spinel MgCr2S4 by LDA => largest spin moment on one atom 2.731 μB
GaNO4 in I-4, germanium substitutional on gallium, 1 in 4 by GGA-PBEsol => net spin moment of the cell 1 μB, largest spin moment on one atom 0.383 μB
Pt2SSe2Te in Pm, Bi substituting for Te, 1 in 4 by r²SCAN => density of states within about 0.4 eV of the Fermi level 0.243 states/eV per atom
MgCdZnO3 in Cm, Ni substituting for Zn, 1 in 6 by LDA (remark: doubtful: it includes the strain energy of another functional's geometry) => substitution energy 2.5 eV
Ag2Au in C2/c by LAK => density of states within about 0.4 eV of the Fermi level 0.242 states/eV per atom
bcc Ta, vanadium at a substitutional site, 1 in 32 by GGA-PBEsol => lattice constant a 3.274 Å, mean distance from the doped site to its 8 nearest neighbours 2.786 Å, change in volume per atom -0.745 %
ordered ZnS0.5Se0.5 in P-4m2, neutral missing selenium atom, under +3% of biaxial strain in the (001) plane, 32-atom cell, from the pure elements by SCAN (remark: doubtful: it includes the strain energy of another functional's geometry) => formation energy 4.2 eV
LiPt6Cd in P4/mmm, silver substitutional on cadmium, 1 in 4 by GGA-PBEsol => lattice constant a 3.900 Å, lattice constant c 7.801 Å, mean distance from the doped site to its 12 nearest neighbours 2.790 Å, change in volume per atom -0.393 %